[B2GP-PLYP-D3(BJ)//ωB97X-D3(BJ)] the gas-phase ion-pair formation e⁻ + VO(OH)2 → V(OH)2⁺ + O⁻ + e⁻ (remark: not checked against measurements): thermochemical threshold Eth(0 K) = 12.48 eV
[binary-encounter-Bethe (BEB) theory on Hartree-Fock orbitals with an ωB97M-V threshold] gaseous SiMe2(SMe), name: (methanethiolato)dimethylsilicon (remark: not checked against measurements): electron-impact total ionization cross section (TICS) at 8 eV = 0.221 Å², electron-impact total ionization cross section (TICS) at 10 eV = 0.687 Å², electron-impact total ionization cross section (TICS) at 12 eV = 1.49 Å², electron-impact total ionization cross section (TICS) at 15 eV = 3.14 Å², electron-impact total ionization cross section (TICS) at 20 eV = 6.85 Å², electron-impact total ionization cross section (TICS) at 30 eV = 11.9 Å²